Sb_Se in magnesium zinc selenide MgZn₃Se₄ [P4̄3m] (ordered alloy) was studied in HSE06 hybrid DFT, where its nearest-neighbour distance d_NN of Sb (neighbour: Zn), charge 0 equals 2.57 Å and its off-center displacement of Sb (charge state 0) equals 0.13 Å.